DFT results

According to r²SCAN50, Cd3ZnS2Te2 (Cm) has a calculated smallest direct gap of 3.740 eV.
According to PBEsol, TiMgN2 (R-3m) (in the MgZrN2 lattice) has a calculated smallest direct gap of 1.237 eV.
According to HSE06, CdAs2O6 (cadmium metaarsenate) (P-31m) has a calculated smallest direct gap of 4.363 eV.
According to HSE06, Ge2P2Te5 (P-3m1) has a calculated smallest direct gap of 0.444 eV.
According to GAM, HfSiO4 (hafnium orthosilicate) (P63mc) has a calculated smallest direct gap of 4.422 eV.
According to HISS+SOC, MgZn3S2Te2 (Pm) has a calculated smallest direct gap of 1.956 eV and a hole mass (harmonic mean over directions) of 0.379 m_e.
According to TPSSh, SnIn2Te (I-42d) has a calculated smallest direct gap of 0.221 eV.
According to HSE06, CaBiO3 (R3) (at 10 GPa) has a calculated smallest direct gap of 3.611 eV.
At the vdW-DF-cx level, PtTiSi (F-43m) shows a calculated smallest direct gap of 1.756 eV.
According to PBE0-1/3, zinc-blende Si0.5Ge0.5 (pressurized to 4.5 GPa) has a calculated smallest direct gap of 4.413 eV.
At the rev-vdW-DF2 level, Cu2O (dicopper oxide) (Pn-3m) ([110] axis strained uniaxially by +1.5%) shows a calculated smallest direct gap of 0.597 eV. In the lab, unstrained Cu2O (cuprite, Pn-3m) shows a band gap of 2.1 eV.
At the HSE06 level, NaBeAs (P63/mmc) (on the lattice of NaBeSb) shows a calculated smallest direct gap of 1.800 eV.